First-principles data

Calculations on C4H5N3O2 (P1) (-2% uniaxial strain along [010]) with r2SCAN+D3(BJ) (remark: doubtful: it relaxed to a cell whose proportions differ from the given one's by over 8%) yield an electron effective mass m* of 2.54 m0.